DFT results

Crystal & System & Functional & Calculated bandgap energy [eV] \\
\hline
PtSSe & atomically thin sheet & RPBE & 1.61 \\